Computed values

compound & system & method & result \\
\hline
4H-SiC & C$_{\mathrm{i}}$-Ga$_{\mathrm{Si}}$ & r²SCAN & binding energy of the complex ((Ga$_{\mathrm{Si}}$–C$_{\mathrm{i}}$)$^{+1}$ from Ga$_{\mathrm{Si}}^{-1}$ + C$_{\mathrm{i}}^{+2}$, energy cost of separating the pair) 1.38 eV; binding energy of the complex ((Ga$_{\mathrm{Si}}$–C$_{\mathrm{i}}$)$^{0}$ from Ga$_{\mathrm{Si}}^{-1}$ + C$_{\mathrm{i}}^{+1}$, energy cost of separating the pair) 0.78 eV; binding energy of the complex ((Ga$_{\mathrm{Si}}$–C$_{\mathrm{i}}$)$^{-1}$ from Ga$_{\mathrm{Si}}^{-1}$ + C$_{\mathrm{i}}^{0}$, energy cost of separating the pair) 0.25 eV \\
tetragonal SnO & N$_{\mathrm{O}}$-N$_{\mathrm{O}}$ & HSE06 & binding energy of the complex (Fermi level at the valence band maximum, energy cost of separating the pair) -0.30 eV; binding energy of the complex (Fermi level in the middle of the gap, energy cost of separating the pair) -0.30 eV; binding energy of the complex (Fermi level at the conduction band minimum, energy cost of separating the pair) -0.30 eV; binding energy of the complex (neutral defects, energy cost of separating the pair) -0.30 eV \\